Calculated properties

FeB-type hafnium monosilicide(100) surface (Pnma, no. 62), film 13.7 angstroms in thickness by r2SCAN+rVV10 -> D(E) averaged from about 0.2 eV below to about 0.2 eV above E_F 0.453 states/eV per atom
NiAs-type CrSb (P63/mmc), (10-10) surface, 6.8 Å film by PBE -> D(E) averaged from about 0.2 eV below to about 0.2 eV above E_F 0.443 states/eV per atom, spin polarization around the Fermi energy 65.87 %, maximum site-projected spin moment 3.497 μB
Br3Cl3Ti2 (R3, no. 146), isolated sheet, 2 layers thick by r2SCAN+D3(BJ)-ATM (remark: doubtful: the run may have ended in a false, metastable or unconverged electronic or spin state) -> D(E) averaged from about 0.2 eV below to about 0.2 eV above E_F 0.750 states/eV per atom, spin polarization around the Fermi energy 100 %
hafnium tantalum niobium carbide (HfTaNbC3) (Imm2, no. 44), (010) face, film 6.7 angstroms in thickness by rev-vdW-DF2 -> D(E) averaged from about 0.2 eV below to about 0.2 eV above E_F 0.277 states/eV per atom
RbSn3 intermetallic, (0001) surface slab, around 8 Å in thickness by PBE -> D(E) averaged from about 0.2 eV below to about 0.2 eV above E_F 0.408 states/eV per atom
NiCu2 (Immm) by r2SCAN -> D(E) averaged from about 0.2 eV below to about 0.2 eV above E_F 0.530 states/eV per atom, mean Fermi speed 4.974 10⁵ m/s
hafnium manganese germanide (HfMnGe) (P-62m, no. 189), (10-10) face, film 22.6 angstroms in thickness by r2SCAN -> D(E) averaged from about 0.2 eV below to about 0.2 eV above E_F 0.447 states/eV per atom, spin polarization around the Fermi energy 17.99 %, maximum site-projected spin moment 3.363 μB
hafnium tantalum silicide (HfTa2Si6) (C222, no. 21) by LDA -> D(E) averaged from about 0.2 eV below to about 0.2 eV above E_F 0.212 states/eV per atom
PdAuSn8 intermetallic (C222, no. 21), (010) face, film 17.6 angstroms in thickness by PBEsol (remark: doubtful) -> D(E) averaged from about 0.2 eV below to about 0.2 eV above E_F 0.457 states/eV per atom
CsCl-type InPd(110) surface, film 9.2 angstroms in thickness by PBEsol -> D(E) averaged from about 0.2 eV below to about 0.2 eV above E_F 0.391 states/eV per atom
molybdenum digermanide (MoGe2) (Pnma, no. 62), (100) face, film 9.5 angstroms in thickness by PBE -> D(E) averaged from about 0.2 eV below to about 0.2 eV above E_F 0.573 states/eV per atom
zirconium (Zr) (Fm-3m, no. 225), (001) face, film 4.5 angstroms in thickness by LDA -> D(E) averaged from about 0.2 eV below to about 0.2 eV above E_F 1.483 states/eV per atom
cobalt nickel silicide (CoNiSi2) (Pmc2_1, no. 26) by PBE -> D(E) averaged from about 0.2 eV below to about 0.2 eV above E_F 0.346 states/eV per atom
L10 GaMn(110) surface, film 5.8 angstroms in thickness by PBE -> D(E) averaged from about 0.2 eV below to about 0.2 eV above E_F 0.787 states/eV per atom, spin polarization around the Fermi energy -16.05 %, maximum site-projected spin moment 3.211 μB
RuCuAl4 intermetallic (I422, no. 97), (100) face, film 5.9 angstroms in thickness by vdW-DF-C09 -> D(E) averaged from about 0.2 eV below to about 0.2 eV above E_F 0.709 states/eV per atom
PtCuAl3 intermetallic (P3m1, no. 156), (11-20) face, film 8.4 angstroms in thickness by PBE -> D(E) averaged from about 0.2 eV below to about 0.2 eV above E_F 0.289 states/eV per atom